Within detailed balance with unit sticking on optB88-vdW//rev-vdW-DF2, CHCOH on Ru(10-11) (remark: the same calculation in rev-vdW-DF2 missed its lab check on binding energies) is found to have a common logarithm of the desorption rate coefficient k_des in s⁻¹ at 200 °C of -22.7, a common logarithm of the desorption rate coefficient k_des in s⁻¹ at 300 °C of -15.7 and a common logarithm of the desorption rate coefficient k_des in s⁻¹ at 400 °C of -10.7. Within detailed balance with unit sticking on optB88-vdW//rev-vdW-DF2, adsorbed ScBr3 on Sc–Si-terminated ScSi(010) (lattice constants ordered c < a < b) (remark: the same calculation in rev-vdW-DF2 missed its lab check on binding energies; the program warned about an electronic state) is found to have a common logarithm of the desorption rate coefficient k_des in s⁻¹ at 200 °C of -25.9, a common logarithm of the desorption rate coefficient k_des in s⁻¹ at 300 °C of -18.4 and a common logarithm of the desorption rate coefficient k_des in s⁻¹ at 400 °C of -13.1. RuO2 adsorbed on Ru/Si-terminated CsCl-type RuSi(110) was studied in detailed balance with unit sticking on r2SCAN+rVV10//rev-vdW-DF2 (remark: the same calculation in rev-vdW-DF2 missed its lab check on binding energies; the surface itself rearranges), where its common logarithm of the desorption rate coefficient k_des in s⁻¹ at 200 °C equals -36.8, its common logarithm of the desorption rate coefficient k_des in s⁻¹ at 300 °C equals -27.2 and its common logarithm of the desorption rate coefficient k_des in s⁻¹ at 400 °C equals -20.5. HN(CH3)2 adsorbed on Si-terminated tetragonal MoSi2(112) was studied in detailed balance with unit sticking on r2SCAN+rVV10//rev-vdW-DF2 (remark: the same calculation in rev-vdW-DF2 missed its lab check on binding energies), where its common logarithm of the desorption rate coefficient k_des in s⁻¹ at 200 °C equals 1.3, its common logarithm of the desorption rate coefficient k_des in s⁻¹ at 300 °C equals 4.0 and its common logarithm of the desorption rate coefficient k_des in s⁻¹ at 400 °C equals 5.8. Within detailed balance with unit sticking on rev-vdW-DF2, AlH3 on Ir(111) (remark: this method missed its lab check on binding energies; a bond is so stretched that an adsorbate may be little more than its pieces) is found to have a common logarithm of the desorption rate coefficient k_des in s⁻¹ at 200 °C of -27.9, a common logarithm of the desorption rate coefficient k_des in s⁻¹ at 300 °C of -20.2 and a common logarithm of the desorption rate coefficient k_des in s⁻¹ at 400 °C of -14.8. adsorbed CH2CNH on Si-terminated NiSi2(111) was studied in detailed balance with unit sticking on rev-vdW-DF2 (remark: this method missed its lab check on binding energies), where its common logarithm of the desorption rate coefficient k_des in s⁻¹ at 200 °C equals -2.1, its common logarithm of the desorption rate coefficient k_des in s⁻¹ at 300 °C equals 1.5 and its common logarithm of the desorption rate coefficient k_des in s⁻¹ at 400 °C equals 4.0. Within detailed balance with unit sticking on rev-vdW-DF2, SiH2Cl2 adsorbed on Mo(111) (remark: this method missed its lab check on binding energies; some starts fell apart, so it may be short-lived) is found to have a common logarithm of the desorption rate coefficient k_des in s⁻¹ at 200 °C of -4.8, a common logarithm of the desorption rate coefficient k_des in s⁻¹ at 300 °C of -1.1 and a common logarithm of the desorption rate coefficient k_des in s⁻¹ at 400 °C of 1.4. Within detailed balance with unit sticking on rev-vdW-DF2, cyclo[C(CH2CH3)(SiH3)CHCHCHCH] adsorbed on Ni/Si-terminated NiSi(111) (remark: this method missed its lab check on binding energies; some starts fell apart, so it may be short-lived) is found to have a common logarithm of the desorption rate coefficient k_des in s⁻¹ at 200 °C of 1.2, a common logarithm of the desorption rate coefficient k_des in s⁻¹ at 300 °C of 4.4 and a common logarithm of the desorption rate coefficient k_des in s⁻¹ at 400 °C of 6.7. HCl adsorbed on Ni-terminated δ-Ni2Si(100) (axes b < a < c) was studied in detailed balance with unit sticking on optB88-vdW//rev-vdW-DF2 (remark: the same calculation in rev-vdW-DF2 missed its lab check on binding energies; some starts fell apart, so it may be short-lived), where its common logarithm of the desorption rate coefficient k_des in s⁻¹ at 200 °C equals 9.5, its common logarithm of the desorption rate coefficient k_des in s⁻¹ at 300 °C equals 10.2 and its common logarithm of the desorption rate coefficient k_des in s⁻¹ at 400 °C equals 10.7. Within detailed balance with unit sticking on rev-vdW-DF2, Al(Me-amd)(C2H5)2 adsorbed on Al/Ir-terminated IrAl(110) (Me-amd: N,N'-dimethylacetamidinate) (remark: this method missed its lab check on binding energies) is found to have a common logarithm of the desorption rate coefficient k_des in s⁻¹ at 200 °C of 0.2, a common logarithm of the desorption rate coefficient k_des in s⁻¹ at 300 °C of 4.0 and a common logarithm of the desorption rate coefficient k_des in s⁻¹ at 400 °C of 6.6. NH3 adsorbed at the Si-terminated (011) face of MnP-structured RhSi, with axes b < a < c was studied in detailed balance with unit sticking on optB88-vdW//rev-vdW-DF2 (remark: the same calculation in rev-vdW-DF2 missed its lab check on binding energies), where its common logarithm of the desorption rate coefficient k_des in s⁻¹ at 200 °C equals 4.4, its common logarithm of the desorption rate coefficient k_des in s⁻¹ at 300 °C equals 6.3 and its common logarithm of the desorption rate coefficient k_des in s⁻¹ at 400 °C equals 7.6. Within detailed balance with unit sticking on r2SCAN+rVV10//rev-vdW-DF2, TiF3 on the Si-terminated C49-TiSi2(021) surface (a < c < b) (remark: the same calculation in rev-vdW-DF2 missed its lab check on binding energies; the surface itself rearranges) is found to have a common logarithm of the desorption rate coefficient k_des in s⁻¹ at 200 °C of -8.4, a common logarithm of the desorption rate coefficient k_des in s⁻¹ at 300 °C of -3.8 and a common logarithm of the desorption rate coefficient k_des in s⁻¹ at 400 °C of -0.6.